We ran HISS on Hf on In's site near the interface of amorphous HfO2 on amorphous In2O3 (3.0 Å into the amorphous In2O3 from interface 1) (remark: one site in one model; includes a wider rearrangement of the stack; the same calculation in HSE06 missed its lab check) and found that its defect level (+3/+1) above E<sub>V</sub> of a-In<sub>2</sub>O<sub>3</sub> is 1.56 eV.